Compound & Space group & Method & E_mix (ref. VFe3N and VCo3N, both P4/mmm) [meV per atom] \\
\hline
Co2FeNV & Pmmm, #47 & MACE-MPA-0 (machine-learned potential) & -33.78 \\